[r2SCAN+rVV10] a bilayer of BiTeI (I-Bi-Te from the bottom) on BiTeI (Te-Bi-I from the bottom) in AbC BcA stacking, sites lettered from the bottom, anions in capitals (remark: not checked against measurements): computed bandgap = 1.72 eV
[DFT-PBEsol] otherwise hydrogen-terminated Si(111) surface, band of the Ge-Cl stretch of Cl bonded to Ge (one mode per cell) at the reacting site before the step Cl* + H* → HCl(g) (at two neighbouring top atoms (Ge-Cl and Ge-H)), 1.2 nm² cell: harmonic frequency = 367 cm⁻¹
[DFT (r2SCAN)] amorphous In-Ga-Zn-O (In:Ga:Zn = 1:4:1), O atom (bonded to 1 In and 3 Ga; 2.68 Å from the defect) at an O vacancy (charge 0; the missing O was bonded to 2 Ga; nearest metals Ga at 1.7 Å, Ga at 1.7 Å, Zn at 2.7 Å, Ga at 2.9 Å and Zn at 3.1 Å) (remark: not checked against measurements; a learned potential made the glass; with the core hole its sign may differ): O 1s binding energy shift in the initial-state approximation, relative to the O mean in the pristine film = 0.53 eV, initial-state contribution to the O 1s binding energy shift, referenced to the same atom with no defect present = -0.03 eV
[DFT-PBEsol] clean (110) surface of tungsten, band of the C-O stretch of CO bonded to Mo (the 3rd highest in wavenumber of 3 such; one mode per cell) at the reacting site after the step Mo(CO)6 → Mo(CO)5* + CO*, 1.1 nm² cell (remark: such values missed their lab check in r2SCAN+rVV10; the product may have lower forms): harmonic frequency = 1971 cm⁻¹
[HSE06 on r2SCAN geometries] amorphous In-Ga-Zn-O (In:Ga:Zn = 2:1:2), Ga atom (bonded to 4 O; to 5 O without the defect; 3.35 Å from the defect) at an O vacancy with one H 3.2 Å away (charge -1; as H on metal; the missing O was bonded to 1 In, 1 Ga and 2 Zn; the metals nearest to the vacant site are Ga at 1.5 Å, In at 1.9 Å, Zn at 2.2 Å, In at 3.0 Å and In at 3.6 Å) (remark: such values missed their lab check; a learned potential made the glass; metals trap two of the electrons, and in HSE06 such forms are almost never as stable as charge +1): ⁷¹Ga quadrupolar coupling constant C_Q = -21.1 MHz
[r2SCAN+rVV10] isolated V adatom on Ti(0001) (remark: this method missed its lab check on barriers): E_d (hopping, easiest direction) = 0.031 eV
[LAK on r2SCAN geometries] In-Zn-O in the amorphous phase (In:Zn at. ratio 1:5), Zn atom (bonded to 4 O at 1.93 to 2.00 Å), defect-free, quenched sample 5 (remark: such values missed their lab check; a learned potential made the glass): ⁶⁷Zn NQCC (C_Q) = -16.6 MHz
[CCSD(T)//ωB97X-D3(BJ)] gaseous AsCl2(OiPr), name: dichloro(isopropoxy)arsine (remark: not checked against measurements): vertical ionization potential = 10.54 eV, EA (adiabatic) = 1.28 eV, VDE of the anion = 3.42 eV
[rev-vdW-DF2 on r2SCAN+rVV10 geometries] non-crystalline SiOₓ of composition x = 1.5 (Si44O66 cell), one HF molecule, at one cell's bottleneck, in a ring of 14 Si and 12 O atoms, centred 3.04 Å from the nearest atom of the undisturbed glass, closest contact H to O 2.68 Å (remark: not checked against measurements; the glass is a bond-switching model; a lower path may be missing): E_a for permeation (highest transition state on the easiest route through the glass vs. the free gas) = -0.24 eV, E_TS − E_min for diffusion (TS: highest point of the easiest path through the glass, min: lowest-energy site) = 0.26 eV
[HSE06-D3(BJ)//r2SCAN+rVV10] otherwise adsorbate-free AlAs(110), reaction AsH3(g) + Cl* → AsH2* + HCl(g) (exchange with a surface group; the molecule's H atom bonds to the surface group's Cl atom, and the rest of the molecule stays on the surface) at a surface Al atom, a neighbouring As bears H, 1.36 nm² cell (remark: not checked against measurements): adsorption energy prior to reaction (negative values indicate binding) = -1.24 eV, reaction energy after byproduct desorption, relative to the separated reactants = 1.16 eV, ΔE (separated reactants → adsorbed products, before desorption) = 0.56 eV, E_des of the gas-phase product = 0.61 eV
[RPBE//r2SCAN+rVV10] clean ZnS(110) in the B3 (zinc-blende) structure, etch step HF(g) → F (on 1 Zn) + H (on 1 S), with the surface's Zn-S parted (HF splitting its H-F bond, starting over Zn and S), 1.22 nm² cell (remark: not checked against measurements): pre-reaction adsorption energy, negative for a bound state = -0.23 eV, overall reaction energy of the same dissociative step from non-interacting reactants to the most stable final state found (which may not be bonded as written) = 0.44 eV
[transition-state theory with Eckart tunneling on ωB97M-V//ωB97X-D3(BJ)] gas-phase oxidative addition of HI to Pt(PF3)3 to form PtHI(PF3)3 (remark: this method missed its lab check on rates; a lower saddle may exist; part of the path wasn't followed, so the barrier may be higher; overstated, as the saddle lies below the reactants; may be far slower at low pressure): log10 k at 100 °C (high-pressure limit, k in cm³ molecule⁻¹ s⁻¹) = -11.6, log10 k at 200 °C (high-pressure limit, k in cm³ molecule⁻¹ s⁻¹) = -11.9, log10 k at 300 °C (high-pressure limit, k in cm³ molecule⁻¹ s⁻¹) = -12.1, log10 k at 400 °C (high-pressure limit, k in cm³ molecule⁻¹ s⁻¹) = -12.3